{"compound": "InTe", "system": "nanosheet", "method": "PBEsol", "VBM depth below vacuum [eV]": 5.46}
{"compound": "(010)-oriented Be4Mg2P3N surface", "space_group": "Cm, monoclinic", "system": "5.3 Å film", "method": "HSE06@PBE", "VBM depth below vacuum [eV]": 5.33}